Simulation summary

[HSE06@PBE] PbFI in P4/nmm, no. 129, two-dimensional structure, 2L: ionization potential = 6.93 eV
[DFT (PBEsol)] Zr₂TiMoSi₄ in Pm, no. 6: electronic DOS in a window of about ±0.4 eV centered on the Fermi energy = 0.571 states/eV per atom
[rVV10+U] CoO, (001) film, about 12 Å thick (remark: not the ground state): electronic DOS in a window of about ±0.2 eV centered on the Fermi energy = 0.445 states/eV per atom, spin polarisation in the vicinity of the Fermi level = -95.31 %, largest single-site spin moment (m_max) = 2.751 μ_B
[HSE06@PBE] Janus SnSSe, two-dimensional structure, 3L: calculated Eg (direct) = 1.684 eV
[DFT (PBEsol)] (1 0 0) monoclinic AlGaO₃ surface, slab thickness = 11.8 Å: ionization potential = 7.18 eV
[r2SCAN meta-GGA] Si₂GeN₄ in P1, no. 1 (remark: doubtful: it includes the strain energy of another functional's geometry): formation enthalpy = -0.93 eV per atom
[DFT (PBE)] LiGaTe₂ in R3m, no. 160, Li-site Hg, x_Hg = 25%: unit cell dimension a = 4.504 Å, mean dopant–neighbour distance over the 4 closest atoms = 2.887 Å, change in cell volume per atom = 4.348 %
[DFT (PBE)] (1 0 0) ordered PbS₀.₂Se₀.₈ surface in Immm, no. 71, slab thickness = 4.4 Å: specific surface energy = 0.16 J/m2
[DFT (PBEsol)] (1 0 0) Ag₂CoSn surface in P4/nmm, no. 129, slab thickness = 4.1 Å: E_vac − EF = 4.38 eV
[DFT (PBE)] Sn₂CGe in P4̄m2, no. 115: electronic DOS in a window of about ±0.4 eV centered on the Fermi energy = 0.212 states/eV per atom
[DFT-LDA] Na₂NbSbO₆ in R3, no. 146: formation enthalpy = -2.30 eV per atom
[DFT (PBEsol)] Nb₂CN in Imm2, no. 44: electronic DOS in a window of about ±0.4 eV centered on the Fermi energy = 0.493 states/eV per atom
[PET-OMat-S (machine-learned potential)] (0 1 0) TiPdSi₂ surface in P2₁/m, no. 11, slab thickness = 3.5 Å: specific surface energy = 1.27 J/m2
[r2SCAN+D3(BJ)] AlGa₂As₃ in P3m1, no. 156 (remark: doubtful: it includes the strain energy of another functional's geometry): formation enthalpy = -0.49 eV per atom
[HSE06@PBE] In₅GaSe₄S₂ in Cm, no. 8, two-dimensional structure, 1L (remark: doubtful): electron affinity χ = 4.13 eV
[DFT (PBE)] YLuO₃ in P3m1, no. 156: orientationally averaged effective hole mass (harmonic average) = 0.893 m₀
[DFT (PBE)] ZnHfSb2 in R3m, neutral Hf interstitial, 28-atom cell, from the pure elements: energy of formation = -2.50 eV
[PET-OMat-S (machine-learned potential)] (1 1 1) Nb₃Sn surface in Pm3̄m, no. 221, slab thickness = 9.6 Å: specific surface energy = 1.56 J/m2
[DFT (PBEsol)] Ni₂AuInBi in P3m1, no. 156, neutral vacancy on the Ni sublattice (next to 3 Au, 2 Bi, 3 In and 3 Ni), 30-atom cell, chemical potentials of the pure elements: energy of formation = -0.04 eV
[DFT (PBEsol)] (112̄0) YScAlN₃ surface in P3m1, no. 156, slab thickness = 4.8 Å: electron affinity χ = 2.86 eV
[DFT (PBEsol)] ordered Zr₀.₅Ti₀.₅PtSe₂Te₂, two-dimensional structure (remark: doubtful): electron affinity χ = 4.54 eV
[r2SCAN meta-GGA] Cu₃Ge in P6̄m2, no. 187, neutral Cu on the Ge site, 36-atom host supercell, Cu-rich regime (remark: doubtful: it includes the strain energy of another functional's geometry): energy of formation = -0.42 eV
[PBE0@PBE] (0 1 0) HgP₄ surface in P2₁/c, no. 14, slab thickness = 7.8 Å: ionization potential = 5.58 eV
[DFT (PBE)] BiSbTe₂ in P3m1, no. 156, Sb-site Pb (site 3 of 3), sublattice concentration 1/9 (remark: doubtful: it includes the strain energy of another functional's geometry): substitution energy E_sub = 0.32 eV
[DFT-LDA] CdTe in R3m, no. 160, Te-site Cl, 6.25% Cl-doped, under +1% (111) epitaxial strain: calculated largest Eg near the Fermi energy = 0.409 eV, calculated ε(lowest unoccupied) − ε(highest occupied) = 0.000 eV [expt.: undoped CdTe (cubic, F-43m): band gap 1.45 eV]
[LAK] HfWN₂ in P6̄m2, no. 187 (remark: doubtful: it includes the strain energy of another functional's geometry): formation enthalpy = -0.94 eV per atom
[PET-MAD-S 1.6 (machine-learned potential)] ordered SnTe₀.₂₅Se₀.₇₅ in Pm3̄m, no. 221: formation enthalpy = -0.36 eV per atom
[DFT (PBE)] (112̄0) MgIn₂N₂ surface in R3̄m, no. 166, slab thickness = 6.7 Å: mean nearest-neighbour distance = 2.148 Å, height difference between the highest and lowest nuclei in the film = 5.297 Å, shortest nearest-neighbor distance = 2.105 Å
[DFT (PBEsol)] CdHgZnSe3 in P3m1: volume = 26.4 Å^3/atom
[DFT (PBEsol)] MnFeNi in P3m1, (11-20) surface, 3.6 Å film (remark: doubtful): electronic DOS in a window of about ±0.2 eV centered on the Fermi energy = 1.831 states/eV per atom
[SevenNet-l3i5 (machine-learned potential)] InBi in P4/nmm, (100) surface, 7.3 Å film: specific surface energy = 0.34 J/m2
[HSE06@PBE] (112̄0) LiAlS₂ surface in R3m, no. 160, slab thickness = 9.5 Å: ionization potential = 6.67 eV